TaTi2C2Si (space group No. 156) by r2SCAN meta-GGA -> near-Fermi-level density of states (DOS, window half-width ≈ 0.4 eV) 0.323 states/eV per atom
TaSi5C6 (space group No. 156), P replacing C (P_C) (site 1 of 6), 16.7% P doping by r2SCAN meta-GGA (remark: doubtful: the average over energy may be far from the value at the Fermi level itself, and can even change the other way) -> near-Fermi-level density of states (DOS, window half-width ≈ 0.4 eV) 0.155 states/eV per atom
Hf2TiVN4 (space group No. 10), Bi replacing vanadium (Bi_V), 1-in-4 replacement by r2SCAN meta-GGA -> near-Fermi-level density of states (DOS, window half-width ≈ 0.4 eV) 0.301 states/eV per atom, spin polarisation in the vicinity of the Fermi level -16.15 %, net μ_spin per cell 0.727 μ_B, maximum local spin moment 1.866 μ_B
LiAuSn2 (space group No. 164), In replacing Li (In_Li), 1-in-9 replacement by DFT-LDA -> near-Fermi-level density of states (DOS, window half-width ≈ 0.4 eV) 0.327 states/eV per atom
LuNbSe4 (space group No. 187), Ta replacing Nb (Ta_Nb), (0001)-oriented, in-plane biaxial strain of -1%, 1 of 4 sites doped by vdW-DF-cx (remark: doubtful) -> near-Fermi-level density of states (DOS, window half-width ≈ 0.4 eV) 0.738 states/eV per atom
W4GeSi7 (space group Amm2), Zn substituting for Si (site 3 of 5), 1 in 14 by DFT (PBE) -> near-Fermi-level density of states (DOS, window half-width ≈ 0.4 eV) 0.245 states/eV per atom
SnSi3 (space group No. 8), Al replacing Sn (Al_Sn) (site 1 of 3), 11.1% Al doping by DFT (PBE) -> near-Fermi-level density of states (DOS, window half-width ≈ 0.4 eV) 0.101 states/eV per atom
bct indium by r2SCAN meta-GGA -> near-Fermi-level density of states (DOS, window half-width ≈ 0.4 eV) 0.409 states/eV per atom
CuTi2S4 (space group I41/amd), Pt substituting for Ti, 1 in 8 by DFT (PBEsol) -> near-Fermi-level density of states (DOS, window half-width ≈ 0.4 eV) 0.449 states/eV per atom
Hf6ZrTiC2N6 (space group No. 6), neutral missing C atom (V_C) (site 1 of 2), 32 atoms/cell by DFT (PBE) -> near-Fermi-level density of states (DOS, window half-width ≈ 0.4 eV) 0.332 states/eV per atom
Ni3RuGeSi (space group No. 31) by r2SCAN meta-GGA (remark: doubtful) -> near-Fermi-level density of states (DOS, window half-width ≈ 0.4 eV) 0.560 states/eV per atom
Cu3Al (space group P4/mmm), neutral Al vacancy, 32-atom cell by DFT (PBE) -> near-Fermi-level density of states (DOS, window half-width ≈ 0.4 eV) 0.321 states/eV per atom
ruthenium dioxide (space group No. 205), H replacing O (H_O), 1-in-16 replacement by DFT (PBEsol) (remark: doubtful: the average over energy may be far from the value at the Fermi level itself, and can even change the other way) -> near-Fermi-level density of states (DOS, window half-width ≈ 0.4 eV) 0.518 states/eV per atom
HfSeTe (space group No. 156) by DFT (PBEsol) -> near-Fermi-level density of states (DOS, window half-width ≈ 0.4 eV) 0.224 states/eV per atom
Na2CdPb (space group No. 216), neutral missing Cd atom (V_Cd), 32 atoms/cell by r2SCAN meta-GGA -> near-Fermi-level density of states (DOS, window half-width ≈ 0.4 eV) 0.208 states/eV per atom
PdTa2S3Se3, 2D sheet by DFT (PBEsol) -> near-Fermi-level density of states (DOS, window half-width ≈ 0.4 eV) 0.147 states/eV per atom
monteponite (cadmium oxide) by DFT-LDA -> near-Fermi-level density of states (DOS, window half-width ≈ 0.4 eV) 0.058 states/eV per atom
Ag5SnPbO6 (space group P312), neutral O vacancy, 26-atom cell by DFT-LDA (remark: doubtful: the average over energy may be far from the value at the Fermi level itself, and can even change the other way) -> near-Fermi-level density of states (DOS, window half-width ≈ 0.4 eV) 0.113 states/eV per atom
WVS3Se (space group No. 156), neutral missing S atom (Va_S) (site 3 of 3), 24 atoms/cell by PBE+D3(BJ) -> near-Fermi-level density of states (DOS, window half-width ≈ 0.4 eV) 0.313 states/eV per atom, spin polarisation in the vicinity of the Fermi level -16.19 %, net μ_spin per cell 3.203 μ_B, maximum local spin moment 0.648 μ_B
tetragonal WSi2 (space group I4/mmm) by DFT-LDA -> near-Fermi-level density of states (DOS, window half-width ≈ 0.4 eV) 0.127 states/eV per atom
Sn7Ge (space group P-43m) by DFT (PBE) -> near-Fermi-level density of states (DOS, window half-width ≈ 0.4 eV) 0.120 states/eV per atom, GH 21.18 GPa, Young's modulus E in the Hill approximation 53.52 GPa, ΔH_mix from the Fd-3m end members Sn and Ge 21.30 meV atom⁻¹, isotropic Poisson ratio (VRH) 0.263, estimated Vickers hardness (empirical correlation) 3.199 GPa
Bi2Se (space group I41/amd), Te substituting for Se, 1 in 8 by DFT (PBEsol) -> near-Fermi-level density of states (DOS, window half-width ≈ 0.4 eV) 0.340 states/eV per atom
PbRe2O6 (space group No. 166), Bi replacing Re (Bi_Re), 1-in-6 replacement by DFT (PBE) -> near-Fermi-level density of states (DOS, window half-width ≈ 0.4 eV) 0.347 states/eV per atom
RuRhAl2 (space group No. 123) by RPBE (remark: doubtful) -> near-Fermi-level density of states (DOS, window half-width ≈ 0.4 eV) 0.414 states/eV per atom